Computed values

According to HSE06 on r2SCAN geometries, an In atom (bonded to 6 O; 2.83 Å from the defect) at interstitial H (charge +1; as a hydroxyl; nearest metals Zn at 2.5 Å, In at 2.6 Å, Zn at 2.6 Å, In at 2.8 Å and In at 3.0 Å) in amorphous InGaZnO4 of low density (4.75 g/cm³) (remark: such values missed their lab check, which had only other elements; a learned potential made the glass) has a ¹¹⁵In quadrupole coupling C_Q (eQV_zz/h) of 138 MHz.